Simulation summary

We ran DFT (r2SCAN) on Cu4IrCo3Hf4Sc4 [P-43m] and found that its density of states N(E) averaged over approximately EF ± 0.4 eV is 0.668 states/eV per atom.
We ran DFT-PBEsol on a substitutional Nb impurity at the Hf site in TaHf2VC4 [R-3m] (substituted fraction x = 1/8) and found that its density of states N(E) averaged over approximately EF ± 0.4 eV is 0.340 states/eV per atom.
We ran DFT (r2SCAN) on ZrFeP [Pnma] and found that its density of states N(E) averaged over approximately EF ± 0.4 eV is 0.651 states/eV per atom, its shear modulus (VRH average) is 129.3 GPa, its Hill Young's modulus EH is 321.9 GPa, its polycrystalline Poisson's ratio ν (Hill average) is 0.245, its speed of sound (longitudinal, polycrystalline) is 7.326 km/s and its transverse elastic wave velocity in the polycrystal is 4.256 km/s.
When CuIr3Hf4 [Pmm2] is calculated with DFT-PBEsol, the density of states N(E) averaged over approximately EF ± 0.4 eV is 0.615 states/eV per atom.
We ran r2SCAN-L on a substitutional Mo impurity at the Pt site in isoferroplatinum (Pt3Fe) (substituted fraction x = 1/24) (remark: not the ground state; doubtful) and found that its density of states N(E) averaged over approximately EF ± 0.4 eV is 0.914 states/eV per atom, its spin polarization ratio near the Fermi energy is -38.57 %, its total spin moment per cell is 31.84 Bohr magnetons and its maximum spin magnetic moment on a single atom is 3.251 Bohr magnetons.
We ran BLYP on a substitutional Hg impurity at the Al site in AlZn2Ca4 [R-3m] (substituted fraction x = 1/4) and found that its density of states N(E) averaged over approximately EF ± 0.4 eV is 0.690 states/eV per atom.
When a substitutional Li impurity at the Ag site in InAg4 [I4/m] (dopant: Li, 3.12%) is calculated with DFT-PBEsol (remark: doubtful), the density of states N(E) averaged over approximately EF ± 0.4 eV is 0.258 states/eV per atom.
We ran DFT (r2SCAN) on a substitutional Pt impurity at the Ir site (site 1 of 2) in Rh3Ir3Sc2B4 [P2/m] (substituted fraction x = 1/6) and found that its density of states N(E) averaged over approximately EF ± 0.4 eV is 0.360 states/eV per atom.
We ran DFT-PBEsol on a substitutional Ni impurity at the Co site (site 3 of 3) in Al4Co3 [R3m] (dopant: Ni, 16.7%) and found that its density of states N(E) averaged over approximately EF ± 0.4 eV is 0.735 states/eV per atom, its spin polarization ratio near the Fermi energy is -34.14 %, its total spin moment per cell is 5.696 Bohr magnetons and its maximum spin magnetic moment on a single atom is 1.394 Bohr magnetons.
When a neutral Ti monovacancy (next to 12 Ti) in CuTi3 [P4/mmm] (32-atom simulation cell) is calculated with HSE12s (remark: doubtful: the average over energy may be far from the value at the Fermi level itself, and can even change the other way), the density of states N(E) averaged over approximately EF ± 0.4 eV is 0.849 states/eV per atom.
We ran DFT (r2SCAN) on a substitutional Mo impurity at the Au site in A15 AuV3 [Pm-3n] (substituted fraction x = 1/8) and found that its density of states N(E) averaged over approximately EF ± 0.4 eV is 1.221 states/eV per atom.
When a substitutional Ni impurity at the Au site in AuPdLa2Mg4 [Amm2] (substituted fraction x = 1/4) is calculated with OFR2, the density of states N(E) averaged over approximately EF ± 0.4 eV is 0.611 states/eV per atom.
When Pd2Co5Fe7 [P4/mmm] is calculated with r2SCAN-L, the density of states N(E) averaged over approximately EF ± 0.4 eV is 0.697 states/eV per atom, the spin polarization ratio near the Fermi energy is -63.05 % and the maximum spin magnetic moment on a single atom is 2.928 Bohr magnetons.
We ran hybrid DFT (HSE06) on Au8Pd3 [C2/m] and found that its density of states N(E) averaged over approximately EF ± 0.4 eV is 0.227 states/eV per atom.
When a neutral S monovacancy (site 3 of 7) in Mo3TiS7Se [Pm] (24-atom simulation cell) is calculated with rVV10, the density of states N(E) averaged over approximately EF ± 0.4 eV is 0.261 states/eV per atom.
We ran r2SCAN+SOC on Al substituting for W in W2B [I4/mcm] (1 in 16) and found that its density of states N(E) averaged over approximately EF ± 0.4 eV is 0.429 states/eV per atom.
When Pt2AuCu [P63/mmc] is calculated with hybrid DFT (HSE06), the density of states N(E) averaged over approximately EF ± 0.4 eV is 0.363 states/eV per atom.
We ran hybrid DFT (HSE06) on CuMoTiZr [F-43m] and found that its density of states N(E) averaged over approximately EF ± 0.4 eV is 0.611 states/eV per atom.
When Mo3Nb [Immm] is calculated with hybrid DFT (HSE06), the density of states N(E) averaged over approximately EF ± 0.4 eV is 0.399 states/eV per atom.
When a substitutional Se impurity at the P site (9-fold site) in Rh6YbP4 [P3] (substituted fraction x = 1/12) is calculated with BEEF-vdW, the density of states N(E) averaged over approximately EF ± 0.4 eV is 0.449 states/eV per atom.
When a substitutional Ta impurity at the Ca site in Sn2Rh3Ca [P6mm] (substituted fraction x = 1/6) is calculated with r2SCAN+rVV10+SOC, the density of states N(E) averaged over approximately EF ± 0.4 eV is 0.463 states/eV per atom.
When Pt5Al [P4/mmm] is calculated with hybrid DFT (HSE06), the density of states N(E) averaged over approximately EF ± 0.4 eV is 0.729 states/eV per atom.
We ran hybrid DFT (HSE06) on Mg2Sr5Ba5 [C2/m] and found that its density of states N(E) averaged over approximately EF ± 0.4 eV is 1.159 states/eV per atom.
When Al2Ga6N5P3 [Cm] is calculated with DFT (r2SCAN), the density of states N(E) averaged over approximately EF ± 0.4 eV is 0.027 states/eV per atom.